[HSE06] cassiterite (stannic oxide), iridium dopant on a tin site, charge +2, spin 1/2, about D2h symmetry, nucleus: Sn with 6 O at 2.05 to 2.12 Å, 3.22 Å from the atom with the most spin, mean of 2 alike: integrated spin magnetization in the atom's Voronoi volume = -0.002 electrons, s contribution to the site's PAW-sphere spin magnetisation = -0.002 electrons, p-orbital spin population in the atom's PAW sphere = -0.002 electrons, d-orbital spin population in the atom's PAW sphere = -0.001 electrons
[r2SCAN+rVV10] clean Al(111), loss peak (mostly the umbrella of CH3 bonded to Si) in the infrared difference spectrum (after less before, reacting groups only, field normal to the surface, 20 cm-1 line width) of the step SiMe3* → SiMe2* + Me* (earlier: SiMe3(NMe2) dissociates at its bond to NMe2), cell area 1.1 nm² (remark: such values missed their lab check in r2SCAN+rVV10; the product may have lower forms): ω_harm = 1251 1/cm
[r2SCAN with HSE06 band edges] zincblende aluminium phosphide, barium dopant on an aluminum site (remark: this method missed its lab check): lower limit of the stable charge states = -1 e
[RPBE-D3//r2SCAN+rVV10] SiMe3(NMe2) adsorbed on fluorinated monoclinic ZrO2(001), with 7.5 bridging F per nm², 0.93 intact molecules per nm² (remark: not checked against measurements): adsorption energy (negative if bound) = -1.04 eV
[harmonic transition-state theory on r2SCAN+rVV10//rev-vdW-DF2] surface reaction CH₃CH₂CH₃_ads → CH₃CHCH₃_ads + H_ads on Ti₅Si₃(0001), Si/Ti termination (remark: the same calculation in rev-vdW-DF2 missed its lab check on barriers; run without spin, with rev-vdW-DF2's change with spin added; the program warned about an electronic state): decadic logarithm of the forward rate coefficient in s⁻¹ at 200 °C = 10.2, decadic logarithm of the forward rate coefficient in s⁻¹ at 300 °C = 10.5, decadic logarithm of the forward rate coefficient in s⁻¹ at 400 °C = 10.8, log10 of the site-normalized backward rate constant in s⁻¹ at unit coverages, 300 °C = -5.8, base-10 logarithm of the reactive sticking coefficient at 300 °C = -1.3
[LAK on r2SCAN geometries] amorphous In-Ga oxide (In:Ga = 1:2), Ga atom (bonded to 5 O; 2.93 Å from the defect) at an O vacancy holding one H (charge -1; as H on metal; the missing O was bonded to 3 Ga; nearest metals Ga at 1.9 Å, Ga at 2.2 Å, Ga at 2.5 Å, Ga at 2.5 Å and Ga at 2.9 Å) (remark: such values missed their lab check; a learned potential made the glass; metals trap two of the electrons, and in HSE06 such forms are almost never as stable as charge +1; includes a lasting rearrangement of the glass): C_Q(⁷¹Ga) = 12.1 MHz
[HSE06] monoclinic gallia, sodium dopant on a gallium site, at the Ga site with 6 O neighbors (average distance 2.00 Å), spin moment 1 μB in the -1 charge state and 0 μB in the -2 charge state: generalized coordinate change ΔQ, charge states -1/-2 = 2.69 amu^½ Å, largest single-atom relaxation between charge states -1 and -2 = 0.20 Å
[r2SCAN] In-Zn-O in the amorphous phase (In:Zn at. ratio 5:1), O atom (bonded to 3 In and 1 Zn; 2.85 Å from the defect) at an O vacancy holding one H (charge -1; as H on metal; the missing O was bonded to 4 In; nearest metals In at 1.9 Å, In at 2.0 Å, In at 2.3 Å, In at 2.9 Å and Zn at 3.7 Å) (remark: such values missed their lab check; a learned potential made the glass; it may ionize in a larger cell; metals trap two of the electrons, and in HSE06 such forms are almost never as stable as charge +1): C_Q(¹⁷O) = 4.59 MHz, quadrupolar asymmetry parameter η_Q = 0.20
[LC-ωPBE-D3(BJ)/SMD//B3LYP-D4] formation of ScF₂(OOH)(H₂O) and Sc(OH)₃(H₂O) from H₂O₂ and Sc(OH)₂(OScF₂(H₂O))(H₂O) in aqueous solution, in pure water, 1 M undissociated molecules, continuum solvation only (remark: checked against only a few measurements): ΔG of reaction (25 °C) = 27.8 kJ mol⁻¹
[G0W0@ωB97X-D3(BJ)//ωB97X-D3(BJ)] gaseous Si2Cl6, name: hexachlorodisilane (HCDS): binding energy of occupied level 7, counted from the highest, with levels of like energy grouped = 14.9 eV, binding energy of occupied level 8, counted from the highest, with levels of like energy grouped = 15.2 eV, binding energy of occupied level 9, counted from the highest, with levels of like energy grouped = 17.5 eV, binding energy of occupied level 10, counted from the highest, with levels of like energy grouped = 18.8 eV
[rev-vdW-DF2] CH₃CHOH(ads) on PhEt/Mo(110) (PhEt coverage 1.7 nm⁻²), 1.75 nm² cell, PhEt: ethylbenzene (remark: the search may have missed a lower arrangement of the layer): net adsorbate charge (Bader partitioning of the electron density) = -0.56 e, adsorbate-induced work function change = -0.15 eV, highest unscaled harmonic adsorbate frequency ω_max = 3529 1/cm
[rev-vdW-DF2] bare (101̄0)-oriented GaN surface, ordered monolayer of the thiol C6H6S (R-SH → RS* + H*, R = phenyl, H* on a surface anion), molecular coverage 4.06 nm⁻², 2 per periodic cell (remark: this kind of calculation missed its lab check; such tilts were far too large): average cant angle of the tails, measured from the surface normal = 40 deg
[r2SCAN+rVV10] fluorinated monoclinic HfO2(-111), with 18.3 F per nm², band of the Hf-F stretch of F bonded to two Hf (mixed with the skeletal bend at Hf bonded to four F and three O; skeletal bend at Hf bonded to three F and four O; the lower in wavenumber of 2 such; 3 modes per cell), 1.3 nm² cell (remark: not checked against measurements; less sure, as it couples to atoms that were held): surface-normal component of the infrared intensity per cell = 9.3 km/mol
[HISS] zinc-blende InP (space group F-43m), Pt on In's site, net spin 2 μB at charge +1 and 3 μB at charge 0 (remark: the spin is unsure; such values missed their lab check): vertical emission energy for radiative electron capture at charge state +1 = 1.25 eV, vertical optical ionization energy, electron to the conduction band, initial charge state 0 = 1.59 eV, vertical emission energy for recombination of a valence band hole with the defect in charge state 0 = 0.14 eV, vertical excitation energy from the VBM to the defect level, initial charge state +1 = 0.48 eV
[r2SCAN] carbon on oxygen's site with extra fluorine near the interface of amorphous SiO₂ on amorphous InGaZnO₄, model 2, distance from interface 1 into the amorphous InGaZnO₄: 3.7 Å (remark: one site in one model; includes a wider rearrangement of the stack; an unsure charge correction; not checked against measurements): binding energy of F relative to a free F atom (positive if bound), charge state +4 before and after binding = 4.79 eV, binding energy with respect to atomic F (positive = exothermic binding) at E_F = E_V of amorphous InGaZnO₄ = 3.71 eV, binding energy with respect to atomic F (positive = exothermic binding) at E_F = E_V + E_g/2 of amorphous InGaZnO₄ = 4.47 eV, binding energy with respect to atomic F (positive = exothermic binding) at E_F = E_C of amorphous InGaZnO₄ = 5.22 eV
[r2SCAN+rVV10 on rev-vdW-DF2 geometries] bare (110)-oriented RuAl surface, ordered monolayer of the phosphonic acid C7H9O3P (R-PO(OH)2 → RPO3H* + ½ H2, R = benzyl) (remark: this kind of calculation missed its lab check; r2SCAN+rVV10's magnetism here may be an artefact): surface coverage giving the lowest energy per molecule, out of 3.19 and 3.99 = 3.19 molecules/nm²